Simulation summary

compound & symmetry & theory & remark & result \\
\hline
LaSiO$_3$F & #190 & r²SCAN & signs depend on the cell's orientation & piezoelectric strain coefficient (d11) -8.0 pC/N \\
γ-Sr$_2$GeSe$_4$ & - & r2SCAN+rVV10 and r2SCAN & signs depend on the cell's orientation & piezoelectric strain coefficient (d15) -37.3 pC/N; piezoelectric strain coefficient (d24) 13.5 pC/N; piezoelectric strain coefficient (d31) -15.3 pC/N; piezoelectric strain coefficient (d32) 3.0 pC/N; piezoelectric strain coefficient (d33) 10.8 pC/N \\
Ga$_2$Te$_5$ (digallium pentatelluride) & #9 & r2SCAN+rVV10 and r2SCAN & signs depend on the cell's orientation & piezoelectric strain coefficient (d31) 0.2 pC/N; piezoelectric strain coefficient (d32) 0.6 pC/N; piezoelectric strain coefficient (d33) -5.2 pC/N; piezoelectric strain coefficient (d35) 0.0 pC/N \\
Mn$_6$O$_7$F$_5$ & #8 & r2SCAN+U and HSE06 & signs depend on the cell's orientation & piezoelectric strain coefficient (d11) -0.8 pC/N; piezoelectric strain coefficient (d12) 0.3 pC/N; piezoelectric strain coefficient (d13) -0.7 pC/N; piezoelectric strain coefficient (d15) 1.7 pC/N; piezoelectric strain coefficient (d24) -0.1 pC/N; piezoelectric strain coefficient (d26) 0.3 pC/N \\
Cu2Ga2TeS3 & C2 & r²SCAN & signs depend on the cell's orientation & piezoelectric strain coefficient (d34) -0.4 pC/N; piezoelectric strain coefficient (d36) 0.4 pC/N \\
ScAs$_3$O$_9$ & #9 & r²SCAN & signs depend on the cell's orientation & piezoelectric strain coefficient (d31) 1.3 pC/N; piezoelectric strain coefficient (d32) -2.6 pC/N; piezoelectric strain coefficient (d33) 2.1 pC/N; piezoelectric strain coefficient (d35) 3.5 pC/N \\
CdSnAsP & #24 & r2SCAN+rVV10 and r2SCAN & signs depend on the cell's orientation & piezoelectric strain coefficient (d14) -2.0 pC/N; piezoelectric strain coefficient (d25) -2.1 pC/N; piezoelectric strain coefficient (d36) 0.0 pC/N \\
Mn$_2$GaCrO$_6$ & #1 & r2SCAN+U and HSE06 & signs depend on the cell's orientation & piezoelectric strain coefficient (d21) 2.1 pC/N; piezoelectric strain coefficient (d22) -1.9 pC/N; piezoelectric strain coefficient (d23) 1.5 pC/N; piezoelectric strain coefficient (d24) -9.3 pC/N; piezoelectric strain coefficient (d25) 0.0 pC/N; piezoelectric strain coefficient (d26) -7.7 pC/N \\
AlAsO$_4$ (aluminium arsenate) & #82 & r²SCAN & signs depend on the cell's orientation & piezoelectric strain coefficient (d14) 4.0 pC/N; piezoelectric strain coefficient (d15) -4.7 pC/N; piezoelectric strain coefficient (d31) -1.9 pC/N; piezoelectric strain coefficient (d36) 13.8 pC/N \\
Hg$_2$ZnS$_3$ & #36 & r²SCAN & signs depend on the cell's orientation & piezoelectric strain coefficient (d15) -17.8 pC/N; piezoelectric strain coefficient (d24) -16.8 pC/N; piezoelectric strain coefficient (d31) -4.7 pC/N; piezoelectric strain coefficient (d32) -5.5 pC/N; piezoelectric strain coefficient (d33) 9.1 pC/N \\
RuGe$_4$P$_4$ & #1 & r²SCAN & signs depend on the cell's orientation & piezoelectric strain coefficient (d31) -0.2 pC/N; piezoelectric strain coefficient (d32) -0.3 pC/N; piezoelectric strain coefficient (d33) 0.8 pC/N; piezoelectric strain coefficient (d34) 0.9 pC/N; piezoelectric strain coefficient (d35) -1.1 pC/N; piezoelectric strain coefficient (d36) 0.7 pC/N \\
TeSe$_2$ & #5 & r2SCAN+rVV10 and r2SCAN & signs depend on the cell's orientation & piezoelectric strain coefficient (d34) -0.7 pC/N; piezoelectric strain coefficient (d36) 17.1 pC/N \\
Ca$_4$Al$_3$CrSiBO$_{14}$ & #1 & r2SCAN+U and HSE06 & signs depend on the cell's orientation & piezoelectric strain coefficient (d11) -0.6 pC/N; piezoelectric strain coefficient (d12) -0.3 pC/N; piezoelectric strain coefficient (d13) -0.6 pC/N; piezoelectric strain coefficient (d14) -2.2 pC/N; piezoelectric strain coefficient (d15) -6.1 pC/N; piezoelectric strain coefficient (d16) 1.2 pC/N \\
NiCr$_2$TiO$_6$ & #146 & r2SCAN+U and HSE06 & signs depend on the cell's orientation & piezoelectric strain coefficient (d11) 0.6 pC/N; piezoelectric strain coefficient (d14) 2.2 pC/N; piezoelectric strain coefficient (d15) -5.6 pC/N; piezoelectric strain coefficient (d22) -1.3 pC/N; piezoelectric strain coefficient (d31) -0.5 pC/N; piezoelectric strain coefficient (d33) -0.1 pC/N \\
Lu$_4$Zr$_3$O$_{12}$ & #1 & r²SCAN & signs depend on the cell's orientation & piezoelectric strain coefficient (d11) -0.1 pC/N; piezoelectric strain coefficient (d12) 0.4 pC/N; piezoelectric strain coefficient (d13) -0.5 pC/N; piezoelectric strain coefficient (d14) 0.2 pC/N; piezoelectric strain coefficient (d15) 1.1 pC/N; piezoelectric strain coefficient (d16) 0.0 pC/N \\
Sr$_3$As$_4$ & #43 & r2SCAN+rVV10 and r2SCAN & signs depend on the cell's orientation & piezoelectric strain coefficient (d15) -8.7 pC/N; piezoelectric strain coefficient (d24) 1.4 pC/N; piezoelectric strain coefficient (d31) -0.1 pC/N; piezoelectric strain coefficient (d32) 0.3 pC/N; piezoelectric strain coefficient (d33) -2.5 pC/N \\